Task: estimate the r²SCAN result for ZrGaSi (space group P-6m2, No. 187).
Answer: V/N 17 Å³ per atom

Task: estimate the PBEsol result for AlBP<sub>2</sub> (space group R3m, No. 160) (under uniaxial strain of +2% in the [0001] direction) (remark: without LO-TO splitting).
Answer: highest optical phonon frequency at Γ 684 cm⁻¹

Task: estimate the PBEsol result for K2NaZnF6 (space group I4/m).
Answer: calculated E<sub>g</sub> 0.0 eV

Task: estimate the r²SCAN result for TaVGa<sub>2</sub> (space group Amm2, No. 38).
Answer: lattice constant a 3.726 Å, cell length b 3.321 Å, c-axis length 9.906 Å, density ρ 10.06 g cm⁻³, average nearest-neighbour interatomic distance 2.488 Å and shortest center-to-vertex distance in the V coordination polyhedron 2.577 Å

Task: estimate the PBEsol result for TiIr<sub>3</sub> (space group R-3m, No. 166).
Answer: density of electronic states g(E) within roughly 0.4 eV on either side of the Fermi level 0.703 states/eV per atom, Voigt–Reuss–Hill shear modulus 184.6 GPa, Young's modulus E in the Hill approximation 466.6 GPa, elastic tensor component C<sub>11</sub> 625.1 GPa, elastic tensor component C<sub>12</sub> 206.9 GPa and elastic tensor component C<sub>13</sub> 156.8 GPa

Task: estimate the LDA result for CaMg<sub>2</sub>Ni<sub>2</sub> (space group I4/mmm, No. 139).
Answer: V/N 18 Å³ per atom

Q: What does r²SCAN give for Be<sub>2</sub>CdZn<sub>2</sub>Se<sub>5</sub> (space group R3m, No. 160)?
A: The static dielectric constant ε<sub>0</sub> is 9.

Q: What does r²SCAN give for K2O4RbRe (space group I-4) (biaxially strained by +1.6% in the (001) plane, cell otherwise fixed)?
A: The E<sub>strain</sub> is 3.241 meV atom⁻¹ and the mean in-plane stress σ<sub>∥</sub> (positive = tensile) is 1.587 GPa.

Task: estimate the LDA result for VCrIr<sub>3</sub>Ni<sub>3</sub> (space group P-6m2, No. 187).
Answer: calculated E<sub>g</sub> 0.0 eV

Q: What does PBEsol give for Mg<sub>2</sub>IrCu<sub>3</sub> (space group R-3m, No. 166)?
A: The density of electronic states g(E) within roughly 0.4 eV on either side of the Fermi level is 0.443 states/eV per atom.

Q: What does HSE06 give for Ag2ZnGeS2Te2 (space group Fmm2) (remark: doubtful: the gap is so narrow that the bands may be inverted)?
A: The effective mass of electrons is 0.12 m_0.

Task: estimate the LDA result for La<sub>3</sub>YTe<sub>4</sub>F<sub>4</sub> (space group P2/m, No. 10) (remark: doubtful: it includes the strain energy of another functional's geometry).
Answer: energy of mixing ΔE<sub>mix</sub> (reference states: LaTeF and YTeF, both in space group R-3m) 47.79 meV atom⁻¹

Q: What does HSE06 give for Sr<sub>2</sub>Cr<sub>2</sub>OSe<sub>2</sub>F<sub>2</sub> (space group I4/mmm, No. 139) (pressure: 12 GPa)?
A: The largest single-site spin moment (m<sub>max</sub>) is 3.238 μ_B.

Q: What does OFR2 give for K<sub>2</sub>NaIrH<sub>6</sub> (space group Fm-3m, No. 225) (+1.6% biaxial (110) strain at constant perpendicular cell length)?
A: The E<sub>strain</sub> is 1.546 meV atom⁻¹ and the mean in-plane stress σ<sub>∥</sub> (positive = tensile) is 1.375 GPa.

Task: estimate the SevenNet-0 (machine-learned potential) result for Mg<sub>2</sub>YNbO<sub>6</sub> (space group R3, No. 146).
Answer: V/N 12 Å³ per atom

Q: What does HSE06 give for Sr<sub>4</sub>Se<sub>3</sub>S (space group Pm-3m, No. 221) (remark: doubtful: it includes the strain energy of another functional's geometry)?
A: The energy of mixing ΔE<sub>mix</sub> (reference states: SrS and SrSe, both in space group Fm-3m) is 10.41 meV atom⁻¹.

Task: estimate the PBEsol result for MgNi<sub>2</sub>Al (space group P4/mmm, No. 123).
Answer: compression modulus 122 GPa

Q: What does vdW-DF-cx give for Al4TeS5 (space group P1)?
A: The calculated E<sub>g</sub> is 1.7 eV.

Q: What does PBEsol+D3(BJ) give for Ga<sub>2</sub>AlPBi<sub>2</sub> (space group Imm2, No. 44)?
A: The density of electronic states g(E) within roughly 0.2 eV on either side of the Fermi level is 0.061 states/eV per atom.

Q: What does r²SCAN give for SrAgLiSi<sub>2</sub> (space group I-4m2, No. 119)?
A: The V/N is 20 Å³ per atom.

Task: estimate the HSE06 result for MoWPt<sub>10</sub> (space group C2/m, No. 12).
Answer: calculated E<sub>g</sub> 0.0 eV

Q: What does PBEsol give for Ge<sub>5</sub>Si<sub>3</sub>C<sub>6</sub> (space group Cm, No. 8)?
A: The compression modulus is 156 GPa.

Q: What does rVV10 give for Bi<sub>4</sub>S<sub>3</sub>OCl<sub>4</sub> (space group P3m1, No. 156)?
A: The compression modulus is 26 GPa.

Q: What does rVV10 give for clausthalite (lead selenide) (-1% biaxial strain parallel to (110))?
A: The minimum optical phonon frequency ω<sub>min</sub> at the Γ point (imaginary modes negative) is 38.70 cm⁻¹.